DFT results

Compound & Symmetry & Theory & Remark & Highest-frequency Γ mode without LO–TO splitting [cm⁻¹] \\
\hline
Ni8P & No. 139 & PBEsol & without LO-TO splitting & 305 \\